First-principles data

compound  symmetry  system  theory  remark  result  measured
hexagonal niobium diboride  -  -  DFT-r2SCAN  -  bulk modulus 296 GPa  -
orthorhombic dinickel trisulfide  Pmn2₁  -  r2SCAN+rVV10  -  energy of formation -0.43 eV/atom  -
orthorhombic Zn₂AlO₂(AsO₄)  Aem2  -  r2SCAN+rVV10  -  energy of formation -2.03 eV/atom  -
orthorhombic YFeInGaN₄  Pmn2₁  -  DFT-r2SCAN  -  volume 13.2 Å³/atom  -
rhombohedral AgRuS₃  R3̄c  -  r2SCAN+rVV10  -  density 5.86 g/cm³; energy above competing phases 350 meV/atom; cohesive energy 3.95 eV/atom  -
triclinic Al₂Ti₃O₅  P1  -  r2SCAN+U  -  volume 10.1 Å³/atom  -
monoclinic CuInSn₂SiN₄  P2₁/c  -  r2SCAN+rVV10  -  energy of formation -0.32 eV/atom  -
HfTaCrMn2SiH3  Cm  -  DFT-r2SCAN  -  density 9.77 g/cm³; cohesive energy 4.28 eV/atom; states at Fermi level 0.42 per eV per atom  -
rhombohedral Y₂Fe₅Co₁₂  R3̄m  -  DFT-r2SCAN  -  energy of formation -0.09 eV/atom  -
monoclinic IrMoO₅  Cc  -  r2SCAN+rVV10  the magnetic order is undecided  largest atomic moment 0.08 μB; magnetisation 0.01 T; size of the spin polarisation at Fermi level 2 %; lead of parallel spins over the best other order 0.0 meV per magnetic atom  -
tetragonal BaThZr₂ON₄  P4/mmm  -  DFT-r2SCAN  -  density 7.36 g/cm³; energy above competing phases 48 meV/atom; cohesive energy 6.65 eV/atom  -
rhombohedral Ba₂Hg₆Sc₃CrOs₄O₂₄  R3̄  -  DFT-HSE06  -  theoretical band gap 1.46 eV  -
trigonal BaTa₃Zn₅  P3̄m1  -  DFT-r2SCAN  -  volume 21.2 Å³/atom  -
Y3NiHfN5  P-1  -  DFT-r2SCAN  -  energy of formation -1.60 eV/atom  -
rhombohedral GdHBr  R3̄m  -  r2SCAN+rVV10  -  volume 20.9 Å³/atom  -
Ta3Mo3C  P21/m  -  DFT-r2SCAN  -  energy of formation -0.30 eV/atom  -
double hexagonal close-packed lanthanum metal  -  -  DFT-r2SCAN  -  energy of formation 0.00 eV/atom  -
PtVSbS6  P2/c  -  r2SCAN+rVV10  -  density 5.07 g/cm³; energy above competing phases 29 meV/atom; cohesive energy 4.16 eV/atom  -
In2SnSe  R3m  (10-14) surface  r2SCAN+rVV10  -  surface energy 0.36 J/m2  -
tetragonal SrScO  P4/nmm  -  DFT-r2SCAN  the magnetic order is undecided  largest atomic moment 0.22 μB; magnetisation 0.02 T; size of the spin polarisation at Fermi level 10 %; lead of parallel spins over the best other order -4 meV per magnetic atom  -
orthorhombic copper disulphide(100) surface  Pnma  -  r2SCAN+rVV10  -  work function 5.31 eV  -
GeSe2  Pna21  -  r2SCAN+rVV10  -  density 4.78 g/cm³; cohesive energy 3.43 eV/atom  GeSe2 (amorphous): density = 4.16 g/cm³ (293 K); GeSe2 (phase not stated): cohesive energy = 3.14 eV per atom (heats of formation)
TiTa3WB5O20  Imm2  -  DFT-HSE06  -  volume 8.6 Å³/atom  -
Hf2GeN4  P4122  -  DFT-r2SCAN  -  volume 12.2 Å³/atom  -